HfMnAu4 in C2/m; r2SCAN meta-GGA; shortest distance from Mn to its first shell of neighbours: 2.823 Å; longest distance from Mn to its first shell of neighbours: 2.943 Å